Simulation summary

| crystal | space group | theory | magnetic moment per atom [μ_B/atom] |
|---|---|---|---|
| Au4CdRb2Te4 | C222 | r2SCAN+rVV10 | 0.00 |